Calculated properties

Crystal & Symmetry & System & Functional & Substitution energy [eV] \\
\hline
Sr4CaO5 & I4/m & Na substituting for Ca, 1 in 4 & SevenNet-0 (machine-learned potential) & 3.35 \\
D88 Si₃Zr₅ & - & Cd substituting for Si, 1 in 12 & MACE-MPA-0 (machine-learned potential) & 2.56 \\